tetragonal ordered Mg0.5Cd0.5Te (I-42d), +1% axial strain in the [001] direction by DFT-PBEsol -> cell length a 6.431 Å, unit-cell edge length c 13.08 Å, calculated density 4.812 g/cc, nearest-neighbor distance averaged over all atoms 2.794 Å, d_min(Te–first shell) 2.788 Å, first-shell Te bond distance (max.) 2.814 Å